A (101) slab of tetragonal Cu₂AlBSe₄ [I4̄] was studied in r²SCAN+rVV10, where its surface energy σ equals 0.54 J/m².